Calculated properties

1. AgI$_{4}$KLi$_{2}$ (space group I$\bar{4}$2m, tetragonal): r²SCAN+rVV10 shifted to the HSE06 gap direct absorption edge (α = 1 μm⁻¹) 4.31 eV, theoretical absorption threshold measured from the band-gap energy 0.12 eV, direct absorption edge (α = 10 μm⁻¹) 4.97 eV, 589 nm absorption coefficient due to k-conserving transitions 0.00 per μm, limiting efficiency of a 0.5-micrometre-thick solar cell based on the direct absorption spectrum 0.0 %
2. C$_{6}$H$_{9}$Cl$_{3}$O (space group P2$_{1}$/c, monoclinic): r²SCAN+rVV10 shifted to the HSE06 gap direct absorption edge (α = 1 μm⁻¹) 5.33 eV, theoretical absorption threshold measured from the band-gap energy 0.01 eV, direct absorption edge (α = 10 μm⁻¹) 7.25 eV, 589 nm absorption coefficient due to k-conserving transitions 0.00 per μm, limiting efficiency of a 0.5-micrometre-thick solar cell based on the direct absorption spectrum 0.0 %